{"formula": "niobium monosulfide (NbS)", "sg": "P-6m2", "case": "under biaxial strain of -1% in the (10-10) plane", "xc": "r2SCAN", "mean density of states in a window of roughly ±0.2 eV centred on EF [states/eV per atom]": 0.588, "average Fermi velocity [10⁵ m/s]": 5.828, "energy relative to the unstrained structure [meV atom⁻¹]": 3.753, "mean in-plane stress (negative in compression) [GPa]": -3.849}